{"formula": "Sc3TiN4", "sg": "Pm-3m", "case": "Va_Sc^{0}, simulation box of 32 atoms", "xc": "r2SCAN", "density of states N(E) averaged over approximately EF ± 0.4 eV [states/eV per atom]": 0.106}
{"formula": "FeVSi2", "sg": "P21", "xc": "PBE", "density of states N(E) averaged over approximately EF ± 0.2 eV [states/eV per atom]": 0.821}
{"formula": "SnGeSi2O8", "sg": "Cmm2", "case": "Sn_Si^{0} (site 1 of 2), relative to the pure elements, supercell of 24 atoms", "xc": "RPBE+D3", "remark": "doubtful: it includes the strain energy of another functional's geometry", "formation energy [eV]": 4.5}
{"formula": "Zn2TeS", "sg": "P-4m2", "xc": "LDA", "highest zone-center phonon frequency of the computed cell [1/cm]": 284.8, "mixing enthalpy with respect to F-43m ZnTe and F-43m ZnS [meV atom⁻¹]": 64.41}
{"formula": "delta′-niobium nitride", "sg": "P63/mmc", "xc": "SevenNet-0 (machine-learned potential)", "ΔEf [eV per atom]": -1.0, "lab value": "NbN (phase not stated): formation enthalpy = -235.1 kJ/mol (298 K)"}
{"formula": "1T-hafnium diselenide", "case": "Sb_Se, 1/18 substitution", "xc": "r2SCAN+D3(BJ)", "calculated E_gap (HOMO-LUMO) [eV]": 0.000}
{"formula": "rock-salt silver chloride(001) surface", "case": "11.2 Å thick film", "xc": "PBE", "surface energy σ [J m⁻²]": 0.1}
{"formula": "CaAgNiP2(100) surface", "sg": "I-4m2", "case": "6.1 Å thick film", "xc": "PBE", "density of states N(E) averaged over approximately EF ± 0.2 eV [states/eV per atom]": 0.403}
{"formula": "In5P2As3(11-20) surface", "sg": "R3m", "case": "8.6 Å thick film", "xc": "r2SCAN", "remark": "doubtful: it includes the strain energy of another functional's geometry", "surface energy σ [J m⁻²]": 0.6}
{"formula": "GeSb2Te4", "sg": "R-3m", "case": "Mg substituting for Sb, 1 in 8", "xc": "PBEsol", "remark": "doubtful", "substitution energy [eV]": -1.0}
{"formula": "ditungsten boride", "sg": "I4/mcm", "case": "Mo_W, 1/16 substitution", "xc": "r2SCAN", "cell parameter a [Å]": 5.562, "unit cell dimension c [Å]": 4.755, "mean distance between the dopant and its 15 nearest neighbours [Å]": 2.761, "change in average atomic volume [%]": -0.052}
{"formula": "zircon-type yttrium orthovanadate(100) surface", "case": "10.7 Å thick film", "xc": "PBEsol", "surface energy σ [J m⁻²]": 0.6}